Computed values

clean (0001) facet of Ru, reaction Hf(NEtMe)4 → C12H31HfN4* + H* (by C-H scission; Hf(NEtMe)4 = tetrakis(ethylmethylamido)hafnium) at a full inhibitor layer of aniline (bound by aniline → C6H6N* + ½ H2; 1.9 per nm²), simulation cell cross-section 1.57 nm² | r²SCAN+rVV10 | Bader charge of the reacting Ru atom at the transition state: 0.05 e | Bader charge of the reacting C atom at the transition state: 0.32 e | Bader charge of the reacting H atom at the transition state: -0.12 e